{"formula": "CdYb2Se4", "sg": "Fd-3m, no. 227", "xc": "r2SCAN+rVV10", "magnetization M [μ_B/atom]": 0.00}
{"formula": "Mn3TeO8", "sg": "P1, no. 1", "xc": "r2SCAN+U", "magnetization M [μ_B/atom]": 0.00}
{"formula": "Mn8Ge2B3", "sg": "Pmmn, no. 59", "xc": "r2SCAN meta-GGA", "magnetization M [μ_B/atom]": 0.00}
{"formula": "6H-CrBaO3", "xc": "r2SCAN+U", "magnetization M [μ_B/atom]": 0.00}